ScRu2Ge2 (space group I4/mmm), neutral Ge interstitial, 25-atom cell, from the pure elements by hybrid DFT (HSE06) (remark: doubtful: it includes the strain energy of another functional's geometry) → formation energy 1.72 eV
Zr4Co7Ge3Si3 (space group R3m), neutral Zr vacancy (13-fold site), 34-atom cell, from the pure elements by DFT (PBEsol) → formation energy 4.01 eV